Compound; System; Functional; Remark; Result
wurtzite AlN with Sr on 25% of the cation sites and Ge on 25% of the cation sites; stress-free, one quasi-random Al24Sr12Ge12N48 cell; r²SCAN+rVV10; this method missed its lab check; "optical permittivity perpendicular to c 5.16; optical permittivity along c 5.24"
m-ZrO2(-111) fluorinated to 18.0 F per nm²; "reaction Zr(HCOO)4* → Zr vacancy + Zr(HCOO)4(g) at a top Zr atom (originally bonded to 6 F; already out on the surface, 6.4 Å from its lattice site), in a rebuilt form of the surface, 1.33 nm² cell"; rev-vdW-DF2//r²SCAN+rVV10; "not checked against measurements; the last uptake includes an O atom's return to its site; the surface has many rebuilt forms, and lower ones may exist; the surface is metastable, as it has a lower form"; desorption energy of the etch product 3.47 eV
Si–Si bond scission by HF2⁻ in water for the silicon model cluster SiH(SiH3)2–SiH3; 6 further explicit waters, etchant at 1 mol/L, associative path; PBE0-D3(BJ)/SMD//B3LYP-D4; "this method missed its lab check; the change with temperature is unreliable; rough, as its top isn't a saddle"; log10 of the Eyring rate per bond in s⁻¹ (80 °C, 1 mol/L of etchant) -9.0
otherwise chlorine-terminated Si(001)-2×1 surface; reaction F* + H* → HF(g) (recombinative desorption) at the two atoms of one dimer (Ge-F and Ge-H), 2.36 nm² cell; HSE06-D3(BJ)//r²SCAN+rVV10 with a ωB97M-V cluster correction; not checked against measurements; "reaction energy (to the separated products) 1.77 eV; reaction energy (to the adsorbed products, before desorption) 1.39 eV; desorption energy of the gaseous product 0.38 eV"